Computed values

Al substituting for Pt in Na2PtO3 (Fddd) (1 in 4) was studied in PBE, where its max. atomic spin moment ms equals 0.224 μB.
A 2D sheet of tolbachite (CuCl2) (C2/m, no. 12) (1L) was studied in PBE, where its max. atomic spin moment ms equals 0.510 μB.
A neutral Te monovacancy (V_Te) (site 3 of 3) in MoWSTe3 (P3m1, no. 156) (24-atom supercell) was studied in PBE, where its max. atomic spin moment ms equals 0.000 μB.
Within r²SCAN, AlVO3 (R-3, no. 148) is found to have a max. atomic spin moment ms of 1.842 μB.